Simulation summary

Crystal, Space group, Case, Functional, Result
β-beryllia, -, "biaxial ε∥ = +1.2%, (100) plane", PET-OMat-S+D3(BJ) (machine-learned potential), "strain energy 2.525 meV/atom; average in-plane normal stress (+ tensile, − compressive) 4.645 GPa"
HfTa2WO10, "P4mm, tetragonal", shear strain of +5.4% between the [110] and [001] directions, r²SCAN, strain energy 2.744 meV/atom; shear stress 1.289 GPa
γ′-tetracobalt nitride, -, "biaxial ε∥ = -3%, (111) plane", SevenNet-0 (machine-learned potential), "strain energy 18.91 meV/atom; average in-plane normal stress (+ tensile, − compressive) -10.18 GPa"
InAl4SbAs4, "R3m, rhombohedral", "biaxial ε∥ = +1%, (11-20) plane", GGA-PBEsol, "strain energy 2.015 meV/atom; average in-plane normal stress (+ tensile, − compressive) 1.278 GPa"
K2MgH3F, Immm, "+2% biaxial strain in the (001) plane, other dimensions held", PET-MAD-S 1.6 (machine-learned potential), "strain energy 2.903 meV/atom; average in-plane normal stress (+ tensile, − compressive) 1.431 GPa"
Rb2LiIrBr6, "P-3m1, trigonal", "biaxial ε∥ = -2.4%, (11-20) plane", r²SCAN+SOC, "strain energy 3.252 meV/atom; average in-plane normal stress (+ tensile, − compressive) -0.747 GPa"
SrMg2Bi2, "I4/mmm, tetragonal", "biaxial ε∥ = -2%, (001) plane", r²SCAN, "strain energy 6.665 meV/atom; average in-plane normal stress (+ tensile, − compressive) -1.782 GPa"
AlB7N8, P3m1, +1% biaxial strain in the (0001) plane, GGA-PBEsol, "strain energy 3.367 meV/atom; average in-plane normal stress (+ tensile, − compressive) 8.690 GPa"
InGa6P7, "Imm2, orthorhombic", "biaxial ε∥ = +1.6%, (001) plane", r²SCAN, "strain energy 4.557 meV/atom; average in-plane normal stress (+ tensile, − compressive) 2.133 GPa"
wurtzite gallium(III) nitride, "P63mc, hexagonal", "biaxial ε∥ = -2%, (10-10) plane", GFN1-xTB (tight binding), "strain energy 6.701 meV/atom; average in-plane normal stress (+ tensile, − compressive) -4.236 GPa"
ZnMg3S3Se, "R3m, rhombohedral", "(11-20) biaxial strain, ε∥ = +1.5%, ε⊥ = 0", SevenNet-l3i5+D3(BJ) (machine-learned potential), "strain energy 4.226 meV/atom; average in-plane normal stress (+ tensile, − compressive) 1.958 GPa"
Li4OBr2, "I4/mmm, tetragonal", "uniaxial ε_[110] = +2.25%, ε⊥ = 0", PET-MAD-S 1.6 (machine-learned potential), strain energy 1.795 meV/atom; uniaxial normal stress (compression negative) 1.648 GPa
CuPS3, P42/mnm, +1.2% uniaxial strain along [001], GGA-PBEsol, strain energy 0.526 meV/atom; uniaxial normal stress (compression negative) 0.698 GPa
FrNa2AsS4, "I-42m, tetragonal", "biaxial ε∥ = +1.5%, (100) plane", GGA-PBEsol, "strain energy 1.408 meV/atom; average in-plane normal stress (+ tensile, − compressive) 0.511 GPa"
In3Ga2As4Sb, "R3m, rhombohedral", "biaxial ε∥ = -1%, (0001) plane", GGA-PBEsol, "strain energy 1.974 meV/atom; average in-plane normal stress (+ tensile, − compressive) -1.180 GPa"
Ti2Sn, "I4/mmm, tetragonal", shear strain of +2.4% between the [001] and [100] directions, PET-OMAD-S (machine-learned potential), strain energy 2.898 meV/atom; shear stress 2.159 GPa
Sc3GaN4, "Pmmm, orthorhombic", "biaxial ε∥ = +0.8%, (010) plane", r²SCAN, "strain energy 1.714 meV/atom; average in-plane normal stress (+ tensile, − compressive) 3.280 GPa"
spinel CdIn2O4, Fd-3m, +2.4% biaxial strain in the (111) plane, GGA-PBEsol, "strain energy 11.08 meV/atom; average in-plane normal stress (+ tensile, − compressive) 5.222 GPa"
Mg2Zn3O5, "I-4m2, tetragonal", "(001) biaxial strain, ε∥ = -3%, ε⊥ = 0", rigid-ion Morse (force field), "strain energy 20.66 meV/atom; average in-plane normal stress (+ tensile, − compressive) -10.02 GPa"
Cd3ZnTe4, Amm2, +3% uniaxial strain along [100], bond-order (force field), strain energy 4.073 meV/atom; uniaxial normal stress (compression negative) 1.358 GPa
Ir2AgAuSn8, I4/mmm, +6.75% shear strain between [001] and [100], MACE-MPA-0 (machine-learned potential), strain energy 6.703 meV/atom; shear stress 1.271 GPa
ScAlN2, "R3m, rhombohedral", +1% uniaxial strain parallel to [0001], PET-MAD-S 1.6 (machine-learned potential), strain energy 1.083 meV/atom; uniaxial normal stress (compression negative) 2.949 GPa
Cd3ZnO4, "P-43m, cubic", "biaxial ε∥ = -0.5%, (110) plane", r²SCAN+D3(BJ)-ATM, "strain energy 0.281 meV/atom; average in-plane normal stress (+ tensile, − compressive) -0.597 GPa"
Z-phase TaCrN, "P4/nmm, tetragonal", "biaxial ε∥ = -0.5%, (100) plane", MACE-MPA-0 (machine-learned potential), "strain energy 0.730 meV/atom; average in-plane normal stress (+ tensile, − compressive) -2.109 GPa"
Cu2GeS2Te, "Imm2, orthorhombic", "uniaxial ε_[010] = +2%, ε⊥ = 0", SevenNet-l3i5 (machine-learned potential), strain energy 2.577 meV/atom; uniaxial normal stress (compression negative) 1.905 GPa
NiPt, "R-3m, rhombohedral", "biaxial ε∥ = +1.5%, (10-10) plane", CHGNet 0.3.0 (machine-learned potential), "strain energy 3.316 meV/atom; average in-plane normal stress (+ tensile, − compressive) 2.891 GPa"
Ba4SeS2Te, "Pmmm, orthorhombic", +0.5% uniaxial strain parallel to [001], MACE-MPA-0 (machine-learned potential), strain energy 0.152 meV/atom; uniaxial normal stress (compression negative) 0.261 GPa
zinc-blende CdTe, F-43m, +2% biaxial strain in the (110) plane, PET-OMAD-S+D3(BJ) (machine-learned potential), "strain energy 5.537 meV/atom; average in-plane normal stress (+ tensile, − compressive) 1.340 GPa"
In4BiSb3, "P-43m, cubic", +2.4% uniaxial strain parallel to [001], optB88-vdW, strain energy 1.840 meV/atom; uniaxial normal stress (compression negative) 0.704 GPa
KTlS3, "Cmc21, orthorhombic", shear strain of +2.25% between the [001] and [010] directions, LDA, strain energy 0.454 meV/atom; shear stress 0.270 GPa
InGa5As6, "P31m, trigonal", +1.5% uniaxial strain parallel to [11-20], GGA-PBEsol, strain energy 1.708 meV/atom; uniaxial normal stress (compression negative) 1.555 GPa
Cd2Hg2ZnS5, I-4m2, -1% biaxial strain in the (001) plane, PET-OMat-S (machine-learned potential), "strain energy 0.789 meV/atom; average in-plane normal stress (+ tensile, − compressive) -0.509 GPa"